Calculated properties

crystal, symmetry, method, result
Tl3NbSe2S2, Fmm2, r2SCAN+rVV10, mean Bader basin volume (Tl) 29.8 Å³; mean Bader basin volume (Nb) 14.9 Å³; mean Bader basin volume (Se) 33.8 Å³; mean Bader basin volume (S) 30.6 Å³
SrFe(PO4)F2, "P2_1/c, monoclinic", r2SCAN+U, mean Bader basin volume (Sr) 16.9 Å³; mean Bader basin volume (Fe) 7.3 Å³; mean Bader basin volume (P) 2.7 Å³; mean Bader basin volume (O) 14.3 Å³; mean Bader basin volume (F) 12.6 Å³
Mg4(CN2)N2, "Pnma, orthorhombic", DFT (r2SCAN), mean Bader basin volume (Mg) 5.2 Å³; mean Bader basin volume (C) 6.0 Å³; mean Bader basin volume (N) 18.4 Å³
Nb2Ru5B2Sb, P4/mbm, DFT (r2SCAN), mean Bader basin volume (Nb) 13.2 Å³; mean Bader basin volume (Ru) 15.4 Å³; mean Bader basin volume (B) 7.2 Å³; mean Bader basin volume (Sb) 15.5 Å³
Nb2V4W5, P-1, DFT (r2SCAN), mean Bader basin volume (Nb) 15.7 Å³; mean Bader basin volume (V) 11.6 Å³; mean Bader basin volume (W) 18.1 Å³
Zr-Mn-Ru compound Zr2Mn3Ru, "P6_3/mmc, hexagonal", DFT (r2SCAN), mean Bader basin volume (Zr) 15.2 Å³; mean Bader basin volume (Mn) 15.1 Å³; mean Bader basin volume (Ru) 21.9 Å³
Sr2CuO2F, "R-3m, rhombohedral", DFT (r2SCAN), mean Bader basin volume (Sr) 18.2 Å³; mean Bader basin volume (Cu) 23.1 Å³; mean Bader basin volume (O) 16.8 Å³; mean Bader basin volume (F) 16.6 Å³
NiRhO2 (nickel rhodium oxide), "R-3m, rhombohedral", r2SCAN+U, mean Bader basin volume (Ni) 7.6 Å³; mean Bader basin volume (Rh) 15.7 Å³; mean Bader basin volume (O) 9.8 Å³
Sr-Ag-Ga compound SrAg2Ga2, "P4/nmm, tetragonal", DFT (r2SCAN), mean Bader basin volume (Sr) 19.7 Å³; mean Bader basin volume (Ag) 24.2 Å³; mean Bader basin volume (Ga) 20.6 Å³
YNi6Si4, P-6m2, DFT (r2SCAN), mean Bader basin volume (Y) 13.6 Å³; mean Bader basin volume (Ni) 12.2 Å³; mean Bader basin volume (Si) 12.5 Å³
ZrVTe4 (zirconium vanadium telluride), "P2/m, monoclinic", r2SCAN+rVV10, mean Bader basin volume (Zr) 14.7 Å³; mean Bader basin volume (V) 12.0 Å³; mean Bader basin volume (Te) 35.6 Å³
rhombohedral perovskite KNbO3, -, DFT (r2SCAN), mean Bader basin volume (K) 15.8 Å³; mean Bader basin volume (Nb) 9.2 Å³; mean Bader basin volume (O) 13.4 Å³